Calculated properties

- Ra2Cu3O4Cl2 (I4/mmm): r²SCAN+U mean Bader basin volume V_Bader of Ra 28.9 Å^3, mean Bader basin volume V_Bader of Cu 13.0 Å^3, mean Bader basin volume V_Bader of O 14.3 Å^3, mean Bader basin volume V_Bader of Cl 35.6 Å^3